Crystal  Space group  System  Method  Remark  Principal ²⁹Si hyperfine value (smallest in size) [MHz]  Principal ²⁹Si hyperfine value (middle in size) [MHz]  Principal ²⁹Si hyperfine value (largest in size) [MHz]
beta-silicon nitride  -  magnesium substituting for silicon neighboring an interstitial hydrogen atom, charge 0, spin 1/2, about Cs symmetry, nucleus: Si with 4 N at 1.74 Å, 3.3 Å from the atom with the most spin, mean of 2 alike  HSE  the isotropic part lacks core polarization  2.90  4.28  4.40
diamond cubic Si  Fd-3m  interstitial Mn, charge +2, spin 5/2, about Td symmetry, nucleus: Si with 4 Si at 2.35 Å, 4.82 Å from the atom with the most spin, mean of 4 alike  HSE  the isotropic part lacks core polarization  -1.64  -1.64  -3.54
3C-SiC  F-43m  Cl on C's site, 3C polytype, charge +2, spin 1/2, about Td symmetry, nucleus: Si with 4 C at 1.87 to 1.90 Å, 3.13 Å from the atom with the most spin, mean of 12 alike  HSE  the cell is far too small for this state; the isotropic part lacks core polarization  -0.40  -0.52  -2.67
sinoite (disilicon dinitride oxide)  -  carbon substituting for nitrogen, charge 0, spin 1/2, about C1 symmetry, nucleus: Si with 1 O at 1.63 Å, 2 N at 1.72 to 1.73 Å and 1 C at 1.80 Å, 1.8 Å from the atom with the most spin, mean of 2 alike  HSE  the isotropic part lacks core polarization  34.8  37.3  39.0
quartz (silicon dioxide)  P3221  aluminum substituting for silicon neighboring aluminum substituting for silicon, charge -1, spin 1/2, about C1 symmetry, nucleus: Si with 4 O at 1.58 to 1.62 Å, 3.92 Å from the atom with the most spin  HSE  the isotropic part lacks core polarization  0.21  1.27  1.53